First-principles data

Task: estimate the DFT-PBEsol result for migration of the aluminum self-interstitial along the Σ3 (112) symmetric grain boundary ([1-10] tilt axis) in CsCl-type IrAl (remark: not checked against measurements).
Answer: segregation energy from the same defect in bulk IrAl (negative if bound) -3.08 eV